r2SCAN predicts that CaCo3ZnAl (#10) has an average distance from the Co site to its first coordination shell of 2.665 Å.